Calculated properties

An O atom (bonded to 3 In and 1 Zn at 1.99 to 2.20 Å) in amorphous oxide with a metal composition of In:Ga:Zn = 5:1:6 (melt-quench model no. 6, without defects) was studied in HSE06 on r2SCAN geometries (remark: such values missed their lab check; a learned potential made the glass), where its ¹⁷O quadrupolar coupling constant C_Q equals 3.39 MHz.
Within r2SCAN+rVV10 + harmonic transition-state theory on rescaled rev-vdW-DF2 geometries and vibrations, outward hopping of O at the Si termination of PtSi(011) (axes b < a < c, 1.3 O atoms/nm², from its most stable site up to 2.37 Å deep to that on the surface) (remark: not checked against measurements; metastable, as a structure with a displaced host atom lies lower; the saddle leads to a state with a displaced host atom) is found to have a log₁₀ rate constant (s⁻¹) at 200 °C of 0.2, a log₁₀ rate constant (s⁻¹) at 300 °C of 2.4 and a log₁₀ rate constant (s⁻¹) at 400 °C of 4.0.
Within DFT-r2SCAN, a H–In defect pair (Hᵢ–In_Ge) in Ge (using measured cell parameters, net charge 0) is found to have a Bader partial charge q on one germanium atom lying 2.4 Å from the defect center of 0.22 e, a Bader partial charge q on one germanium atom lying 2.7 Å from the defect center of -0.13 e, an average Bader charge of 2 Ge atoms 2.9 Å from the defect center of -0.14 e, an average Bader charge of 2 Ge atoms 3.7 Å from the defect center of 0.00 e, a Bader partial charge q on one germanium atom lying 3.8 Å from the defect center of 0.00 e and an average Bader charge of 2 Ge atoms 3.9 Å from the defect center of 0.01 e.
An N atom (bonded to 4 Ga at 1.92 to 2.00 Å; 2.0 Å from the defect's centre; 1.5 Å into the GaN from the interface at the Ga face (0001) of GaN) at a Ga dangling bond (backed by three N) (charge 0; spin moment 1 μB; 0.8 Å into the GaN from the interface at the Ga face (0001) of GaN) in a stack of Al₂SiO₅ film on the GaN(0001) substrate was studied in r2SCAN ΔSCF on HSE06 geometries (remark: atoms' shifts narrowly missed their lab check; one small model of the interface; the mean of any spin-split line), where its N 1s binding energy shift referenced to the average in the interior of defect-free GaN equals 0.00 eV.
Within DD-PBE0 on HSE06 geometries, a Sn–N defect pair (SnHf–NO) in monoclinic HfO₂ (charge 0, spin 1/2, on the O site with 3 Hf at a mean 2.08 Å, about C1 symmetry, nucleus: Hf with 6 O at 2.04 to 2.25 Å and 1 N at 2.19 Å, 2.19 Å from the atom with the most spin) (remark: this charge is never the stable one) is found to have a ∫(ρ↑ − ρ↓) dV over the atom's Voronoi cell of -0.008 electrons.
TeZn (F4̄3m) (under (111)[112̄] shear, all other stress components relaxed) was studied in DFT-r2SCAN, where its strain energy at 21% shear strain equals 61.4 meV atom⁻¹, its strain energy at 24.5% shear strain equals 80.0 meV atom⁻¹, its strain energy at 28% shear strain equals 99.8 meV atom⁻¹, its strain energy at 31.5% shear strain equals 120.8 meV atom⁻¹, its strain energy at 35% shear strain equals 142.6 meV atom⁻¹ and its strain energy at 38.5% shear strain equals 165.3 meV atom⁻¹.
The reaction Al(CH3)2* → AlCH3* + CH3* (decomposition of an adsorbed fragment; the group's CH3 moves to a surface Al atom that is bonded to its site, and its Al atom bonds to a surface As atom that is two bonds from its site) at two bonded surface atoms (Al-CH3 and As-Al(CH3)2) on otherwise bare AlAs(110) (1.36 nm² simulation cell) was studied in HSE06-D3(BJ)//r2SCAN+rVV10 (remark: r2SCAN+rVV10 missed its lab check on barriers; the surface rearranged as it relaxed), where its E_a,fwd, largest local-minimum-to-saddle rise equals 0.37 eV and its energy barrier of the reverse step equals 0.38 eV.
An Y substitutional on Si (YSi) in zinc-blende GeSi (F4̄3m) (an ordered alloy, charge 0, spin 1/2, about Cs symmetry, nucleus: Si with 4 Ge at 2.39 to 2.40 Å, 5.5 Å from the atom with the most spin, mean of 3 alike) was studied in DFT-HSE06 (remark: sensitive to the k-mesh; rough, as it's sensitive to the k-mesh; the isotropic part lacks core polarization), where its ²⁹Si isotropic hyperfine coupling constant equals -25.2 MHz and its axial component b of the ²⁹Si hyperfine tensor (A∥ = a + 2b) equals -3.96 MHz.
Within DD-PBE0 on HSE06 geometries, a Zr–Ga defect pair (ZrSi–GaSi) in low quartz (O₂Si) (charge 0, spin 1/2, about C1 symmetry, nucleus: Zr with 4 O at 1.90 to 2.05 Å, part of the defect, 2.05 Å from the atom with the most spin) (remark: HSE06, which gave the structure, may spread the hole too far; the isotropic part lacks core polarization) is found to have a b(⁹¹Zr) (axial hf coupling, A∥ = a + 2b) of -5.50 MHz.
Within r2SCAN+rVV10, a single Re adatom on bare β-Mo2N(001) (remark: this method missed its lab check on barriers; the adatom is metastable, as it's lower once it enters or rearranges the surface; functionals disagree on its spin; the slab's magnetism may be an artefact) is found to have a minimum activation energy for surface diffusion by hopping of 1.081 eV.
Within PBE0-D3(BJ)//ωB97X-D3(BJ), the gas-phase dissociative ionization e⁻ + Nb(NMe2)4 → Nb(NMe2)3 + NMe2⁺ (rearranged) + 2 e⁻ (remark: not checked against measurements) is found to have a 0 K thermochemical limit for the reaction of 9.34 eV.
An O atom (bonded to 1 In and 2 Ga; 3.57 Å from the defect) at interstitial H (charge +1; as a hydroxyl; nearest metals Ga at 2.5 Å, Ga at 2.6 Å, In at 2.7 Å, Ga at 3.2 Å and Ga at 3.4 Å) in amorphous In-Ga-O with In:Ga = 1:5 was studied in DFT-r2SCAN (remark: not checked against measurements; a learned potential made the glass; includes a lasting rearrangement of the glass; without the cell's charged background, about 0.2 eV higher per unit of positive charge; with the core hole its sign may differ), where its initial-state ΔBE(O 1s) vs. the O mean in the defect-free film equals -0.48 eV and its initial-state chemical shift of the O 1s XPS binding energy from the same atom's defect-free value equals 0.18 eV.
Within PBE0-D3(BJ)/SMD//B3LYP-D4, Si–N bond cleavage in Si(CH₃)(NH₂)₂-NHSiH₃ (SiCN cluster model) by HF₂⁻ and NH₄⁺ in aqueous solution (with 3 extra water molecules treated explicitly, 1 mol L⁻¹ preassembled etchant, via an associative pathway) (remark: this method missed its lab check; the change with temperature is unreliable; probably overstates the barrier, as another protonated group would leave first; another path, with a much lower barrier, may be taken instead; ωB97M-V's Si-N barriers are far below those from measured etch rates) is found to have a decadic logarithm of the Eyring–Polanyi rate per bond in s⁻¹ at 80 °C with the pre-formed etchant complex at 1 mol dm⁻³ of 7.1.
Within rev-vdW-DF2, an antiparallel bilayer of SnS2 on HfS2 sliding from AbC AcB to AbC BaC stacking (sites lettered from the bottom, anions in capitals, strained to a common lattice) (remark: not checked against measurements; this method probably binds layers somewhat too strongly) is found to have an interlayer binding energy in AbC AcB stacking of 17.74 meV/Å^2, a barrier height for sliding out of AbC AcB stacking of 19.87 meV per unit cell, a sliding barrier per unit area out of AbC AcB stacking of 1.727 meV/Å^2 and a barrier height for sliding out of AbC BaC stacking of 8.44 meV per unit cell.
Within DFT-r2SCAN, an extra Mn atom in hydrogenated amorphous silicon nitride (SiN:H) with 20% H (charge 0, mean over cells' lowest sites) (remark: the glass is a bond-switching model; the guest binds to a flaw of the glass in some cells) is found to have a net Bader charge of Mn of 1.33 e and a net spin moment of 5 Bohr magnetons.
Interstitial S (Sᵢ) diffusion in Si₂Zr (Cmcm) (S on the Si site with that atom kicked out in the ground state, along the fastest diffusion direction, [100], H₂S and H₂ at 1 bar each, assuming a dilute solution and no compound formation) was studied in r2SCAN + harmonic transition-state theory (remark: not checked against measurements; one saddle of the network is mostly a move of host atoms, with an assumed prefactor), where its common logarithm of the permeability coefficient in atoms per metre per second at 100 °C equals -40.2, its common logarithm of the permeability coefficient in atoms per metre per second at 400 °C equals -13.5 and its common logarithm of the permeability coefficient in atoms per metre per second at 800 °C equals -1.0.
An In atom (neighbours O at 2.07, 2.08, 2.08, 2.16 and 2.17 Å; nearest metal Ga at 3.05 Å; 2.6 Å from the defect) at an O vacancy holding one H (charge 0; as H on metal; the missing O was bonded to 3 In and 1 Zn; nearest metals Zn at 1.8 Å, In at 2.2 Å, In at 2.4 Å, In at 2.6 Å and Zn at 3.0 Å) in a-InGaZnO₄ was studied in LAK on r2SCAN geometries (remark: not checked against measurements; a learned potential made the glass; it may ionize in a larger cell; the isotropic part lacks core polarization; this form is never the stable one in HSE06), where its isotropic part of the ¹¹⁵In hyperfine tensor equals 155 MHz, its principal value of A(¹¹⁵In) with the smallest magnitude equals 152 MHz, its principal hyperfine parameter A_ii of ¹¹⁵In (second largest in magnitude) equals 152 MHz and its A_max(¹¹⁵In) (hyperfine principal value of largest magnitude) equals 162 MHz.
Sc diffusion by exchange with a vacancy in RuTi (Pm3̄m) (on the Ti sublattice, in a pair with one Ti vacancy) was studied in RPBE on r2SCAN geometries (remark: the same calculation in r2SCAN missed its lab check; an upper bound), where its activation energy of diffusion at a fixed vacancy concentration equals 2.47 eV.
Within RPBE, Al diffusion along the Σ13 (431)[-111] symmetric tilt grain boundary in fcc Cu (remark: the same calculation in r2SCAN missed its lab check) is found to have an energy of substitutional Al relative to the lowest-energy Al configuration there of 0.00 eV, an energy of the Al_Cu–V_Cu pair relative to the most stable Al state there of 0.13 eV and a ΔE_int for Al (interstitial or interstitialcy, relative to the most stable Al state there) of 0.16 eV.
Within r2SCAN+rVV10 on rev-vdW-DF2 geometries, an ordered monolayer of the sulfonic acid C8H18O3S (R-SO3H → RSO3* + H*, R = octyl, H* on a surface anion) on unpassivated (110) face of rutile-structured GeO₂ (grafting density 3.74 molecules/nm², 2 per simulation cell) (remark: this kind of calculation missed its lab check; sensitive to the slab's thickness; such changes were mostly too negative) is found to have a work function change upon coating (vacuum level shift, no band bending) of -1.60 eV.
Within DD-RSH-CAM, a Nb substitutional on B (NbB) in zinc-blende AsB is found to have a shortest Nb–B separation, defect charge +1 of 2.16 angstrom, a displacement of Nb from the lattice site in charge state +1 of 2.00 angstrom, a shortest Nb–B separation, defect charge 0 of 2.12 angstrom, a displacement of Nb from the lattice site in charge state 0 of 2.04 angstrom, a shortest Nb–B separation, defect charge -1 of 2.12 angstrom and a displacement of Nb from the lattice site in charge state -1 of 2.03 angstrom.
Within LAK on r2SCAN geometries, an O atom (bonded to 1 Ga and 2 Zn; 3.28 Å from the defect) at an O vacancy holding two H (charge +2; as one H on metal and a hydroxyl; the missing O was bonded to 2 Ga and 1 Zn; nearest metals Zn at 1.7 Å, Ga at 1.8 Å, Ga at 3.0 Å, Ga at 3.1 Å and Ga at 3.6 Å) in amorphous Ga-Zn oxide (Ga:Zn = 1:1) (remark: such values missed their lab check; a learned potential made the glass; includes a lasting rearrangement of the glass) is found to have a ¹⁷O quadrupolar coupling constant C_Q of 3.77 MHz.
single V atom on freestanding 1H-WSe₂ monolayer with two adjacent Se vacancies in the top Se layer was studied in r2SCAN+rVV10 (remark: this method missed its lab check), where its adsorption energy at the most stable site, relative to the isolated atom (positive = bound) equals 4.13 eV, its E_TS − E_free atom for penetration through the sheet equals -1.32 eV, its E_f at the lowest-energy site (μ_V = bulk V) equals 0.78 eV, its energy relative to bulk V at the transition state for passing through equals 3.59 eV, its ΔE at the most stable site, relative to an adatom on the defect-free sheet equals -2.58 eV and its E_TS for penetration vs. adatom on the pristine sheet equals 0.22 eV.
Within PBEsol ΔSCF on r2SCAN+rVV10 geometries, a C atom (bonded to 3 H and C; C-C 1.51 Å) of intact adsorbed Hf(NEtMe)4 on Mo(110), with half a layer of O in threefold hollows (2×1) (coverage 0.55 per nm²) (remark: not checked against measurements; at best metastable, as a reacted form is lower) is found to have a core-level C 1s binding-energy shift (relative to C bonded to 3 H and C in gaseous Hf(NEtMe)4, after adding the adsorbate-free surface's work function) of -0.79 eV.
Within DFT-r2SCAN, a Ga atom (with a share of the trapped electrons; neighbours O at 1.86, 1.88 and 2.03 Å; nearest metal Ga at 2.55 Å; 1.73 Å from the defect) at an O vacancy holding one H (charge -1; as H on metal; the missing O was bonded to 3 Ga; nearest metals Ga at 1.6 Å, Ga at 1.7 Å, Ga at 2.2 Å, Zn at 3.3 Å and Ga at 3.5 Å) in amorphous Ga-Zn oxide (Ga:Zn = 2:1) (remark: a learned potential made the glass; metals trap two of the electrons) is found to have an increase in s-electron count within the atomic sphere relative to the same atom without the defect of 0.09.
An O atom (bonded to 2 In and 2 Zn; 3.43 Å from the defect) at an O vacancy (charge +2; the missing O was bonded to 4 In; nearest metals In at 2.3 Å, In at 2.5 Å, In at 2.7 Å, In at 2.8 Å and Zn at 3.1 Å) in amorphous In-Zn-O with In:Zn = 1:1 was studied in LAK on r2SCAN geometries (remark: such values missed their lab check; a learned potential made the glass; includes a lasting rearrangement of the glass), where its ¹⁷O quadrupolar coupling constant C_Q equals 4.10 MHz.
gaseous Al(OH)3 (name: trihydroxoaluminium) was studied in G0W0@ωB97X-D3(BJ)//ωB97X-D3(BJ), where its binding energy of occupied level 1, counted from the highest, with levels of like energy grouped equals 12.2 eV.
Within PBEsol on r2SCAN+rVV10 geometries, a free-standing ZrO₂ slab (parent phase: polar orthorhombic Pca21, orientation: (011), cation layers: 8) (polarization axis c, -3% applied biaxial strain, adsorbate-free) (remark: not checked against measurements; it may have no barrier to the lower form; only metastable) is found to have a vacuum level offset ΔE_vac (positive polar face minus negative polar face) of -1.05 eV.
In on N's site in WN (Pm-3m) (rich limits set by the pure elements or spontaneous vacancies, ignoring other compounds) was studied in DFT-r2SCAN (remark: not checked against measurements), where its solution energy of In under W-rich conditions, relative to bulk In equals 4.62 eV and its solution energy of In under N-rich conditions, relative to bulk In equals 5.57 eV.
the aqueous conversion of [TeO2(C2H4NO2)2(OH)]⁻ (distorted octahedral, singlet, ligand bound by 2 amine N and 1 carboxyl O) to [TeO2(C2H4NO2)(C2H5NO2)(OH)2]⁻ (octahedral, singlet, ligand bound by 1 amine N and 1 carboxyl O, protonated at amine N) (balanced by liquid water; ligand, in any protonation state: glycinate) was studied in LC-ωPBE-D3(BJ)/SMD//B3LYP-D4 with no outer waters (remark: not checked against measurements), where its standard Gibbs energy change (ΔG°, 25 °C) equals 9.1 kJ mol⁻¹.
Within one-shot HSE06 on r2SCAN+rVV10 orbitals and geometries, an unsupported (010) thin film of brookite-phase TiO₂ with 6 cation layers (orientation given for a 9.2 × 5.4 × 5.1 Å bulk cell, each surface carrying 2 adsorbed HF per 47 Å²) (remark: not checked against measurements; sensitive to the arrangement of H; one-shot gaps come out too wide in this compound; the k-mesh can miss a band edge) is found to have a χ (face with higher E_vac) of 4.51 eV, a lower-vacuum-level-side electron affinity of 4.12 eV and a computed bandgap energy (counting any surface states) of 4.6 eV.
A Sc substitutional on Nb (ScNb) in Al₃Nb (I4/mmm) was studied in RPBE on r2SCAN geometries (remark: not checked against measurements), where its defect formation energy of dissolved Sc, chemical potentials fixed by bulk Sc and bulk Nb equals 0.54 eV.